DFT results

compound & system & theory & remark & ¹⁷O quadrupole coupling constant (C_Q) [MHz] \\
\hline
amorphous InGaZnO$_{4}$ & O atom (bonded to 2 Ga and 2 Zn at 1.96 to 2.09 Å), melt-quench model no. 6, without defects & HSE06 on r2SCAN geometries & such values missed their lab check; a learned potential made the glass & 4.18 \\